Simulation summary

We ran r²SCAN on F bound to the Ir vacancy in orthorhombic iridium monosilicide (IrSi) (Pnma, #62) (F next to 1 Si and 1 Ir) and found that its nearest F–Si separation is 1.74 Å, its nearest F–Ir separation is 2.14 Å, its d(F–nearest occupied ideal Si site) is 1.17 Å and its separation between the fluorine atom and the closest vacant iridium lattice site is 1.3 Å.